formula, space group, theory, remark, result, experiment
La3Zn3SbSi2O14, P321, r2SCAN, -, pressure derivative of the band gap 15.6 meV/GPa; theoretical ∂Eg/∂(ln V) -1.84 eV; theoretical slope of the minimum direct gap vs. ln(V/V0) -1.65 eV; inverse volume compressibility 118 GPa, -
Pt12Mn3Ti, P4/mmm, r2SCAN, -, intraband plasma frequency 4.19 eV; RMS Fermi velocity 3.71 ×10⁵ m/s; interconnect figure of merit ρλ 11.6 ×10⁻¹⁶ Ω m²; minimum plasma frequency 3.82 eV; maximum plasma energy ħω_p 4.37 eV; electrical resistivity times electron mean free path (ρ·λ) for transport along the best axis 10.7 ×10⁻¹⁶ Ω m², -
Co4TiSc, F-43m, r2SCAN, -, main component Vzz of the EFG tensor at Sc 0.00 ×10²¹ V/m²; main component Vzz of the EFG tensor at Ti 0.00 ×10²¹ V/m²; main component Vzz of the EFG tensor at Co -5.86 ×10²¹ V/m²; η of the EFG at Co 0.00; abs(CQ) for Co 59.5 MHz; highest zero-field quadrupole resonance frequency of the Co nuclei 12.8 MHz, -
Al6Ag6La, Immm, r2SCAN, -, cell volume per atom 17.9 A^3/atom, -
BiMn2O6, P-31m, r2SCAN+U, -, NN Mn–O separation 1.86 angstrom; NN Bi–O separation 2.14 angstrom, -
TaZrS4, C2/m, r2SCAN+rVV10, -, DOS(EF) 0.36 per eV per atom, -
Sc2V2C3, C2/m, r2SCAN, -, DOS(EF) 0.52 per eV per atom, -
RuNbZr2, P4/mmm, r2SCAN, -, free-carrier plasma energy without interband screening 5.53 eV; smallest principal value of unscreened ħω_p 4.14 eV; lowest plasmon energy ħω_pl 11.15 eV; localized surface plasmon resonance quality factor −ε1/ε2 at 633 nm 0.06; solar absorptivity of the opaque material 37 %; visible light transmission (VLT) through a 10 nm film 22 %, -
MgTi2Pd9, P4/mmm, r2SCAN, -, "colour parameter L* 84; CIE a* 5; CIELAB b* (+ yellow, − blue) 2; CIE 1976 a,b chroma 5", -
CsRbAu4P2, I-4m2, r2SCAN+rVV10, -, average Bader volume of Cs 41.0 Å3; average Bader volume of Rb 32.3 Å3; average Bader volume of Au 32.6 Å3; average Bader volume of P 23.0 Å3, -
InAu2Dy2, P4/mbm, r2SCAN, -, "colour parameter L* 76; CIE a* 11; CIELAB b* (+ yellow, − blue) 3; CIE 1976 a,b chroma 12", -
Au3AgSr2, Cm, r2SCAN, -, absorptive part ε2 of the interband dielectric function averaged from 800 to 2500 nm 21, -
Al3Pt2Sr, C2/m, r2SCAN, -, shear modulus μ 44.4 GPa; Young's modulus 117 GPa; Poisson's coefficient ν 0.31; theoretical density 8.10 g/cm^3; inverse volume compressibility 104 GPa; universal anisotropy 0.34, -
AuK2PO4, P2_1/m, HSE06, -, theoretical lowest direct bandgap 3.23 eV; theoretical electronic band gap Eg with SOC included 3.14 eV; theoretical direct band gap with SOC 3.15 eV, -
silver bismuthate, C2/m, r2SCAN, -, theoretical electronic band gap Eg with SOC included 0.00 eV, AgBiO3 (R-3): optical gap = 0.8 eV (diffuse reflectance)
RhO2, Pa-3, r2SCAN, "metallic, and in good metals electrons carry most of the heat", Pugh's ductility index (B/G) 1.91; longitudinal sound velocity vL 7.84 km s⁻¹; transverse acoustic velocity 4.35 km s⁻¹; average elastic wave velocity vm 4.85 km s⁻¹; Debye temperature TD 682 K; minimum lattice thermal conductivity κ_min 2.1 W/mK, -